Calculated properties

We ran MS-PBEl on Sc4SiSeS2 (P2/m) and found that its calculated band gap Eg is 0.0 eV.
When RaCu2Cl6 (Immm) (using the RaAg2Cl6 cell parameters) is calculated with hybrid DFT (HSE06) (remark: doubtful: it relaxed to a cell whose proportions differ from the given one's by over 8%), the calculated band gap Eg is 0.0 eV.
We ran hybrid DFT (HSE06) on ScGe2InSeS4 (Cm) and found that its calculated band gap Eg is 0.6 eV.
We ran LDA (VWN) on ordered SnSSe0.5Te0.5 (P3m1) (under uniaxial strain of +1% in the [1-100] direction, other dimensions fixed) and found that its calculated band gap Eg is 0.0 eV.